Calculated properties

compound & space group & system & functional & result \\
\hline
AlGaO3 & R32, #155 & Va_Al^0, 40-atom supercell, elemental reference states & MACE-MPA-0 (machine-learned potential) & defect formation enthalpy ΔH_f 11.8 eV \\
MoReS4 & Cm & sheet, 3 layers & LDA (VWN) & electronic density of states near the Fermi level (within about 0.2 eV) 0.450 states/eV per atom \\